| Formula | Symmetry | System | Theory | Result |
|---|---|---|---|---|
| In1 La1 Te2 | Amm2 | - | r2SCAN+rVV10 | phonon contribution to the Helmholtz free energy (T = 50 K) 16 meV atom⁻¹; phonon contribution to the Helmholtz free energy (T = 100 K) 9 meV atom⁻¹; phonon contribution to the Helmholtz free energy (T = 200 K) -22 meV atom⁻¹; phonon contribution to the Helmholtz free energy (T = 298 K) -64 meV atom⁻¹; phonon contribution to the Helmholtz free energy (T = 600 K) -239 meV atom⁻¹; phonon contribution to the Helmholtz free energy (T = 1000 K) -531 meV atom⁻¹ |
| O8 Pd3 Sr2 | C2/m | 600 K | DFT-r2SCAN | κ_lat (a axis) 4.4 W/(m K); lattice thermal conductivity along the b axis 6.5 W/(m K); κL,c 6.8 W/(m K) |
| O3 Ti1 Tl2 | Pnma | electrons in the conduction band | HSE06 + SOC | S at carrier concentration 1e+18 cm⁻³ and T = 600 K -494 uV/K; S at carrier concentration 1e+19 cm⁻³ and T = 600 K -301 uV/K; S at carrier concentration 1e+20 cm⁻³ and T = 600 K -146 uV/K; S at carrier concentration 1e+21 cm⁻³ and T = 600 K -61 uV/K |
| F4 Pb1 | I4/mmm | - | r2SCAN+rVV10 | calculated spin-orbit-corrected direct band-gap energy 2.86 eV |
| Mn1 O8 Sr4 Ti1 | Cmmm | 300 K | r2SCAN+U | frequency at 50% cumulative lattice thermal conductivity for 100 nm grains 101 1/cm; frequency at 90% cumulative lattice thermal conductivity for 100 nm grains 372 1/cm |
| Ba3 Hf2 Mo1 O9 | C2/m | - | r2SCAN+U | root-mean-square displacement of molybdenum atoms along a at 298 K 0.050 Å; rms vibrational amplitude of Mo in the b direction at 298 K 0.051 Å; rms displacement of Mo along c at 298 K 0.051 Å; root-mean-square displacement of oxygen atoms along a at 298 K 0.086 Å; rms vibrational amplitude of O in the b direction at 298 K 0.087 Å; rms displacement of O along c at 298 K 0.086 Å |
| O4 Sc1 V1 | P2/c | 300 K | DFT-r2SCAN | ω at 50% κph accumulation 133 1/cm; ω at 90% κph accumulation 483 1/cm |
| Br1 O1 Yb1 | P4/nmm | 600 K | r2SCAN+rVV10 | median heat-carrier speed in the most thermally conductive direction 1.9 km/s; median τ of heat-carrying phonons along the κ_max direction 2.2 ps |